Computed values

ScHfRuRh in P4mm, 99Ru Mössbauer effect
functional: r2SCAN meta-GGA
isomer shift against Ru metal (Ru): -0.09 mm/s
quadrupole coupling (Ru): 0.18 mm/s
field gradient Vzz (Ru): 2.30 ×10²¹ V/m²
field gradient's asymmetry (Ru): 0.00

CaRuZn in Imma, 99Ru Mössbauer spectrum
functional: r2SCAN meta-GGA
isomer shift against Ru metal (Ru): -0.08 mm/s
quadrupole coupling (Ru): 0.62 mm/s
field gradient Vzz (Ru): 8.04 ×10²¹ V/m²
field gradient's asymmetry (Ru): 0.27

ScCo3Ru3P4 in P-6m2, 99Ru Mössbauer spectrum
functional: r2SCAN meta-GGA
isomer shift against Ru metal (Ru): -0.41 mm/s

ScRu2Al10 in Cmcm, 99Ru Mössbauer effect
functional: r2SCAN meta-GGA
isomer shift against Ru metal (Ru): -0.32 mm/s
quadrupole coupling (Ru): -0.13 mm/s
field gradient Vzz (Ru): -1.65 ×10²¹ V/m²
field gradient's asymmetry (Ru): 0.49

BaRuGa3 in Pm-3m, 99Ru Mössbauer effect
functional: r2SCAN meta-GGA
isomer shift against Ru metal (Ru): -0.26 mm/s
quadrupole coupling (Ru): 0.00 mm/s

HfRuTe in F-43m, 99Ru Mössbauer effect
functional: r2SCAN meta-GGA
isomer shift against Ru metal (Ru): -0.49 mm/s
quadrupole coupling (Ru): 0.00 mm/s

Nb2RuB2 in P4/mnc, 99Ru Mössbauer effect
functional: r2SCAN meta-GGA
isomer shift against Ru metal (Ru): -0.04 mm/s
quadrupole coupling (Ru): -0.20 mm/s
field gradient Vzz (Ru): -2.62 ×10²¹ V/m²
field gradient's asymmetry (Ru): 0.00

TaNbWRu in F-43m, 99Ru Mössbauer effect
functional: r2SCAN meta-GGA
isomer shift against Ru metal (Ru): 0.02 mm/s
quadrupole coupling (Ru): 0.00 mm/s